Computed values

1. beta-Si₃N₄ (P6₃/m), Sb_N center, charge -3, spin 1/2, on the N site with 3 Si at a mean 1.74 Å, about C1 symmetry, nucleus: N with 3 Si at 1.71 to 1.82 Å, 4.61 Å from the atom with the most spin: HSE06 (remark: this charge is never the stable one) smallest-magnitude principal value of the ¹⁴N hyperfine tensor 10.0 MHz, intermediate-magnitude principal value of the ¹⁴N hyperfine tensor 10.1 MHz, largest-magnitude principal value of the ¹⁴N hyperfine tensor 13.6 MHz, core-polarization correction to the ¹⁴N Fermi-contact hyperfine coupling -0.86 MHz
2. wurtzite GaN, Ge_Ga–Vac_Ga center, charge +1, spin 3/2, about C1 symmetry, nucleus: N with 3 Ga at 1.93 to 1.94 Å, with the most spin: HSE06 (remark: the ground state is unsure) smallest-magnitude principal value of the ¹⁴N hyperfine tensor -1.36 MHz, intermediate-magnitude principal value of the ¹⁴N hyperfine tensor -1.40 MHz, largest-magnitude principal value of the ¹⁴N hyperfine tensor 37.6 MHz, core-polarization correction to the ¹⁴N Fermi-contact hyperfine coupling -13.3 MHz